DFT results

BSG (Si30B8O72, B:Si = 4:15), reaction Si-O + H2 → Si-H + H-O of one molecule with one Si-O bond, at one 1.62 Å bond picked as typical, with the attacked Si bonded to 4 O, and the leaving O to 2 Si at an angle of 136° to the bond, with the molecule beside it, before it reacts / r2SCAN+rVV10 (remark: the glass is a bond-switching model) / net charge on the attacked Si by Bader partitioning 3.27 e / Bader charge q(O) of the leaving atom -1.63 e / Bader charge of the molecule-derived attacking H 0.02 e / transferred-H Bader charge -0.01 e
monoclinic HfO2 in P21/c, Lu on Hf's site next to Ti on Hf's site, in its lowest form at each charge / DFT-HSE06 (remark: not checked against measurements) / relaxation volume (charge state -1, electron reservoir at the VBM) 0.9 Å³ / relaxation volume at charge -1, Fermi level at the bottom of the conduction band 0.9 Å³ / gradient of formation energy against tensile biaxial strain, (001) plane, charge -1, p-type limit (EF at VBM) -7 meV/% / strain derivative of the defect formation energy under uniaxial tension along [100], charge state -1, Fermi level at the VBM -38 meV/%